Simulation summary

The neutral point defect In(Ga) in Ga4InCuO8 (No. 216) (supercell size: 28 atoms) was studied in OFR2, where its DOS near E_F (about ±0.4 eV) equals 0.394 states/eV per atom, its spin polarization near E_F equals -14.11 %, its net spin magnetisation per cell equals 0.208 μB and its maximum spin magnetic moment on a single atom equals 0.114 μB.
Within HISS, the point defect Ag(Pt) in Zn3Pt (No. 139) (on 1 of 9 sublattice sites) is found to have a DOS near E_F (about ±0.4 eV) of 0.164 states/eV per atom.
Within HSEsol+SOC, AgSb2F12 (No. 2) is found to have a DOS near E_F (about ±0.4 eV) of 0.171 states/eV per atom.
Within r2SCAN, Sn2Ni2ScLa (No. 164) is found to have a DOS near E_F (about ±0.4 eV) of 0.534 states/eV per atom.
Ta substituting for Y (13-fold site) in Y4Ir3Au (P4/mmm) (25% Ta) was studied in PBEsol, where its DOS near E_F (about ±0.4 eV) equals 0.656 states/eV per atom.
Within r2SCAN, the neutral point defect V(La) (next to 5 Ge and 2 Pd) in PdLa3Ge3 (No. 44) (supercell size: 35 atoms) is found to have a DOS near E_F (about ±0.4 eV) of 0.646 states/eV per atom.
Within HSE06, the neutral point defect Mn(i) in MnYSi (No. 62) (supercell size: 24 atoms) is found to have a DOS near E_F (about ±0.4 eV) of 0.406 states/eV per atom, a spin polarization near E_F of -3.77 %, a net spin magnetisation per cell of 4.351 μB and a maximum spin magnetic moment on a single atom of 4.180 μB.
Within MS-B86bl, the neutral point defect V(Ru) (site 4 of 4) in ordered Ta0.5Nb0.5Ru2Rh (No. 25) (supercell size: 32 atoms) is found to have a DOS near E_F (about ±0.4 eV) of 0.924 states/eV per atom.
Within PBEsol, Pt2Ni2Ru2TiTa (No. 65) is found to have a DOS near E_F (about ±0.4 eV) of 0.818 states/eV per atom and a formation energy referenced to the Pmmm phases of TaRuNiPt and TiRuNiPt of -2.939 meV atom⁻¹.
SnW3 (No. 223) was studied in r2SCAN, where its DOS near E_F (about ±0.4 eV) equals 0.500 states/eV per atom.
Within PBEsol, CuAgCo6 (No. 12) is found to have a DOS near E_F (about ±0.4 eV) of 1.182 states/eV per atom, a spin polarization near E_F of -72.60 % and a maximum spin magnetic moment on a single atom of 1.722 μB.
Within N12, the point defect Pt(Mo) (site 2 of 2) in MoN (No. 194) (on 1 of 16 sublattice sites) is found to have a DOS near E_F (about ±0.4 eV) of 0.444 states/eV per atom.
Within rMS-RPBEl, a neutral B vacancy (site 1 of 2) in InB4Sb5 (Cm) (30-atom cell) is found to have a DOS near E_F (about ±0.4 eV) of 0.163 states/eV per atom.
Within r2SCAN, the point defect Ga(In) in Sn3In2Mg3 (No. 2) (on 1 of 8 sublattice sites) (remark: doubtful: it relaxed to a cell whose proportions differ from the given one's by over 8%) is found to have a DOS near E_F (about ±0.4 eV) of 0.368 states/eV per atom.
Within HSE06, the neutral point defect V(Rh) (site 3 of 3) in AuRh4La2As3 (No. 115) (supercell size: 30 atoms) is found to have a DOS near E_F (about ±0.4 eV) of 0.415 states/eV per atom.
Within HSE06, the point defect P(As) in RhHfAs (No. 62) (on 1 of 8 sublattice sites) (remark: doubtful) is found to have a DOS near E_F (about ±0.4 eV) of 0.135 states/eV per atom.
Within mBEEF, D03 YMg3 is found to have a DOS near E_F (about ±0.4 eV) of 0.420 states/eV per atom.
AlInZnZr (No. 47) was studied in HSE06, where its DOS near E_F (about ±0.4 eV) equals 0.227 states/eV per atom.
Within BEEF-vdW, the point defect Pd(Si) in Hf3Si2 (No. 127) (doped with 4.17% palladium) is found to have a DOS near E_F (about ±0.4 eV) of 0.684 states/eV per atom.
The neutral point defect La(i) in La8As5S3 (No. 166) (supercell size: 32 atoms) was studied in PBEsol, where its DOS near E_F (about ±0.4 eV) equals 0.435 states/eV per atom.
Within MS1, a neutral P vacancy (site 3 of 6) in AlB7P6As2 (P3m1) (48-atom cell) is found to have a DOS near E_F (about ±0.4 eV) of 0.185 states/eV per atom.
The point defect Cd(In) in InPdCa2 (No. 123) (on 1 of 8 sublattice sites) was studied in HSE06, where its DOS near E_F (about ±0.4 eV) equals 0.419 states/eV per atom.
The point defect Tl(Sn) in alpha-SnO (doped with 25% thallium) was studied in rVV10, where its DOS near E_F (about ±0.4 eV) equals 0.207 states/eV per atom.
The point defect In(Zn) in ZnAu3Ba4 (No. 25) (on 1 of 4 sublattice sites) was studied in r2SCAN, where its DOS near E_F (about ±0.4 eV) equals 0.734 states/eV per atom.
The neutral point defect Ni(Al) (next to 6 Al, 2 Cu, 2 Ni and 4 Pt) in Al6CuNi3Pt2 (No. 38) (supercell size: 24 atoms) was studied in r2SCAN, where its DOS near E_F (about ±0.4 eV) equals 0.401 states/eV per atom.
Within r²SCAN+rVV10, Ni2VSi3 (No. 160) is found to have a DOS near E_F (about ±0.4 eV) of 0.496 states/eV per atom.
Ga2Au2Y (No. 67) was studied in PBEsol, where its DOS near E_F (about ±0.4 eV) equals 0.433 states/eV per atom.
Within HISS, the point defect B(C) (site 1 of 8) in NbZr3Si4C8 (No. 6) (on 1 of 16 sublattice sites) is found to have a DOS near E_F (about ±0.4 eV) of 0.123 states/eV per atom.
Ru substituting for Ta in TaNbV2N4 (P-6m2) (1 in 4) was studied in HISS+SOC, where its DOS near E_F (about ±0.4 eV) equals 0.112 states/eV per atom.
Within r2SCAN, Pb substituting for Ag in L12 Pt3Ag (Pm-3m) (12.5% Pb) is found to have a DOS near E_F (about ±0.4 eV) of 0.821 states/eV per atom.
The point defect Cr(Mn) in B2 PdMn (No. 221) (on 1 of 16 sublattice sites) was studied in r2SCAN, where its DOS near E_F (about ±0.4 eV) equals 0.476 states/eV per atom, its spin polarization near E_F equals -4.47 %, its net spin magnetisation per cell equals 0.288 μB and its maximum spin magnetic moment on a single atom equals 4.283 μB.
Within r2SCAN, the neutral point defect In(Pd) in In2Pd (No. 140) (supercell size: 24 atoms) is found to have a DOS near E_F (about ±0.4 eV) of 0.393 states/eV per atom.